Calculated properties

| Formula | System | Functional | Remark | Binding energy of the dissolved species in the host (free gas as zero, negative if bound) [eV] |
|---|---|---|---|---|
| amorphous phase of SiO2 | one NH3 molecule, lowest-energy site in one cell, centered 2.22 Å from the nearest atom of the pristine glass, shortest contact N–Si 2.02 Å | PBE0-D3(BJ) on r2SCAN+rVV10 geometries | not checked against measurements; a learned potential made the glass | -0.63 |